Computed values

Calculations on a free-standing (101) film of 6 cation layers cut from rutile (P42/mnm) TiO2 (2×1 cell, with 2 HF taken up on each face per 50 Å² cell) with r²SCAN+rVV10 (remark: not checked against measurements; sensitive to the arrangement of H; the k-mesh can miss a band edge) yield an ionisation potential averaged over the two faces of 7.80 eV, an average electron affinity (EA) of the top and bottom surfaces of 5.34 eV and a computed band gap (counting any surface states) of 2.46 eV.
Calculations on a free-standing (010) film of 6 cation layers cut from polar orthorhombic (Pca21) Hf0.5Zr0.5O2 (polar axis c, Hf and Zr in alternate planes, with 1 NH3 taken up on each face per 27 Å² cell) with one-shot HSE06 on r²SCAN+rVV10 orbitals and geometries (remark: not checked against measurements; sensitive to the arrangement of H; the k-mesh can miss a band edge) yield an ionisation potential averaged over the two faces of 6.22 eV, an average electron affinity (EA) of the top and bottom surfaces of 0.66 eV and a computed band gap (counting any surface states) of 5.56 eV.
Calculations on a free-standing (001) film of 6 cation layers cut from polar orthorhombic (Pca21) ZrO2 (polar axis c, 1×2 cell, with 3 × (OH⁻ added on the positive face and H⁺ added on the negative face) per 53 Å² cell) with one-shot HSE06 on r²SCAN+rVV10 orbitals and geometries (remark: not checked against measurements; sensitive to the arrangement of H; the k-mesh can miss a band edge) yield an ionization energy at the positive polar face of 7.75 eV, an E_vac − E_VBM at the negative polar surface of 7.24 eV, an electron affinity (positive polarization face) of 2.41 eV, an electron affinity (negative polarization face) of 1.89 eV and a computed band gap (counting any surface states) of 5.35 eV.
With r²SCAN+rVV10, we obtain for a freestanding ZrO2 membrane with (101) faces and 6 cation layers, derived from the tetragonal P42/nmc polymorph (Miller indices referred to a 3.6 × 3.6 × 5.2 Å cell, clean surfaces, 2 Al substituting for Zr and 1 O vacancy per 45 Å² cell, dopants in the central layers) (remark: not checked against measurements; the doped film is only metastable; the k-mesh can miss a band edge) an ionization potential (IP) at the face with the higher vacuum level of 7.16 eV, an E_vac − E_VBM at the surface with the lower E_vac of 7.08 eV, an E_vac − E_CBM at the surface with the higher vacuum level of 3.13 eV, an electron affinity of the surface with the lower vacuum level of 3.05 eV and a computed band gap (counting any surface states) of 4.03 eV.
With HSE06 on r²SCAN+rVV10 geometries, we obtain for an isolated slab with 6 metal-atom layers built from bulk ferroelectric Pca21 HfO2 in the (001) orientation (c as the polar axis, O exchanged for F on the negative surface and F⁻ adsorbed on the positive surface, 1 of each per 1×2 cell of area 52 Å²) (remark: not checked against measurements; the k-mesh can miss a band edge) an ionization energy at the positive polar face of 8.49 eV, an E_vac − E_VBM at the negative polar surface of 8.71 eV, an electron affinity (positive polarization face) of 3.55 eV, an electron affinity (negative polarization face) of 3.77 eV and a computed band gap (counting any surface states) of 4.94 eV.
With r²SCAN+rVV10, we obtain for C2/m β-Ga2O3 as a free-standing (001) film of 6 cation layers (Miller indices referred to a 12.2 × 3.0 × 5.8 Å cell, clean surface) (remark: not checked against measurements; the k-mesh can miss a band edge) an ionisation potential averaged over the two faces of 8.35 eV, an average electron affinity (EA) of the top and bottom surfaces of 6.46 eV and a computed band gap (counting any surface states) of 1.89 eV.
Calculations on the 10-cation-layer free-standing (110) slab of NaCl-type MgO (Fm-3m) (2×2 cell, with 1 × (3 O replaced by 2 N) on each face per 50 Å² cell) with one-shot HSE06 on r²SCAN+rVV10 orbitals and geometries (remark: this method missed its lab check; the k-mesh can miss a band edge) yield a bulk-referenced ionization potential (average of the two surfaces) of 6.46 eV.
Calculations on the 7-cation-layer free-standing (110) slab of NaCl-type ZnO (Fm-3m) (bare surfaces) with r²SCAN+rVV10 (remark: not checked against measurements; it may have no barrier to the lower form; only metastable; the k-mesh can miss a band edge) yield an ionisation potential averaged over the two faces of 5.18 eV, an average electron affinity (EA) of the top and bottom surfaces of 4.84 eV and a computed band gap (counting any surface states) of 0.34 eV.
Calculations on an unsupported (001) slab of rutile GeO2 (space group P42/mnm) containing 9 cation layers (bare surfaces) with r²SCAN+rVV10 (remark: not checked against measurements; the k-mesh can miss a band edge) yield an ionisation potential averaged over the two faces of 7.20 eV, an average electron affinity (EA) of the top and bottom surfaces of 5.84 eV and a computed band gap (counting any surface states) of 1.36 eV.
Calculations on a substrate-free Hf0.5Zr0.5O2 film 6 cation layers thick, cut parallel to the (-111) plane of the monoclinic P21/c crystal (Hf and Zr in alternate planes, bare, doped with 1 Ge for Hf per 44 Å² cell, dopants in the middle layers) with r²SCAN+rVV10 (remark: not checked against measurements; the k-mesh can miss a band edge) yield an ionisation potential averaged over the two faces of 6.83 eV, an average electron affinity (EA) of the top and bottom surfaces of 3.15 eV and a computed band gap (counting any surface states) of 3.69 eV.
With HSE06 on r²SCAN+rVV10 geometries, we obtain for the 4-cation-layer free-standing (100) slab of NaCl-type GaN (Fm-3m) (bare surfaces) (remark: not checked against measurements; the k-mesh can miss a band edge) an ionisation potential averaged over the two faces of 5.12 eV, an average electron affinity (EA) of the top and bottom surfaces of 3.66 eV and a computed band gap (counting any surface states) of 1.45 eV.
With r²SCAN+rVV10, we obtain for an isolated slab with 6 metal-atom layers built from bulk ferroelectric Pca21 Hf0.5Zr0.5O2 in the (100) orientation (polar axis c, Hf and Zr in alternate planes, 1×2 cell, bare, doped with 1 Sr for Hf and 1 O vacancy per 51 Å² cell, dopants in the middle layers) (remark: not checked against measurements; the k-mesh can miss a band edge) an ionisation energy (face with the higher vacuum level before doping) of 7.24 eV, an ionisation energy (face with the lower vacuum level before doping) of 7.65 eV, an electron affinity (face with the higher vacuum level before doping) of 3.38 eV, an electron affinity (face with the lower vacuum level before doping) of 3.80 eV and a computed band gap (counting any surface states) of 3.85 eV.